We ran r²SCAN on the (110) surface of Ti3Cu4 [I4/mmm] (ending in Ti3Cu4 over Ti3Cu4) and found that its perpendicular relaxation of the outermost copper atoms away from the slab's central plane is -0.05 Å. We ran r²SCAN on the (110) facet of orthorhombic Pd3Nb2S8 [Pbam] (Pd-terminated, with S, S and Nb beneath) and found that its depth of empty surface states below the conduction band minimum is 0.24 eV and its isotropic part of the surface stress tensor (positive for tension) is 0.0 N/m. When the Te_{Sc} defect in orthorhombic ScTeO3F [Pnna] (Wyckoff 4d, x = 0.07, y = 0.25, z = 0.25) is calculated with r2SCAN with HSE06 band edges (remark: further charges may be stable), the zero-phonon line for hole capture in charge state -1 is 2.72 eV, the relaxation energy E_rel (hole capture, initial charge -1) is 1.23 eV, the mean phonon energy ħω for hole capture at q = -1 is 51 meV, the HR factor S, lower limit (h⁺ capture, charge state -1) is 24.3, the classical NMP hole-capture barrier (initial charge state -1) is 0.45 eV and the photoluminescence peak energy for radiative recombination of a valence-band hole with the defect in charge state -1 is 1.49 eV. We ran r²SCAN on the (10-11) facet of hexagonal FeBa3N3 [P63/m] (Ba-terminated, with Ba and N beneath) and found that its magnetization integrated within the sphere around each topmost Fe atom is 1.47 Bohr magnetons. When the (110) facet of tetragonal BeZnO2 [I-42d] (O-terminated, with ZnBe beneath, from the bulk band edges) is calculated with r²SCAN, the EA is 3.27 eV. We ran HSE on the (10-10) facet of hexagonal NbKS2 [P63/mmc] (S-terminated, with KNb beneath, from the bulk band edges) and found that its EA is 2.06 eV. We ran r2SCAN with HSE06 band edges on the Al_{Si} defect in zircon-type ZrSiO4 (under the most favorable growth conditions for the defect) (remark: further charges may be stable) and found that its ΔEf(q = +1) with the Fermi energy at the VBM is 3.00 eV, its ΔEf(q = 0) with the Fermi energy at the VBM is 2.27 eV and its ΔEf(q = -1) with the Fermi energy at the VBM is 3.30 eV. When a randomly mixed alloy of VxAl1−xB2 (x = 0.25) [P6/mmm] is calculated with r²SCAN, the alloy mixing energy E_mix is 17.9 meV per atom, the symmetric Margules parameter W is 0.287 eV per shared site, the volumetric mass density is 3.68 g/cm3 and the deviation from Vegard's law, (V − V_Vegard)/V_Vegard is -0.7 %. We ran HSE on the Mn_{Hf} defect in monoclinic HfO2 and found that its emission bandwidth at room temperature for electron capture by a center of charge -1 is 0.84 eV. When the Gd_{C} defect in diamond (C) is calculated with DD-RSH-CAM (remark: 4f levels left out), the (+/2+) CTL above the VBM is 0.19 eV, the (+/2+) CTL below the CBM is 5.38 eV, the (0/+) CTL above the VBM is 1.43 eV, the donor ionization energy (0/+) is 4.15 eV, the acceptor ionization energy (−/0) is 2.55 eV and the (−/0) CTL below the CBM is 3.02 eV. We ran r2SCAN with HSE06 band edges on the Ni_{In} defect in monoclinic W2InAgO8 [P2/c] (under the most favorable growth conditions for the defect) and found that its formation energy with the Fermi level at midgap is 0.43 eV. When the (10-10) facet of hexagonal Al3In2Ba3 [P63/mmc] (terminated by a half layer of Ba, with 2 Al beneath) is calculated with r²SCAN, the surface formation energy is 0.71 J m⁻².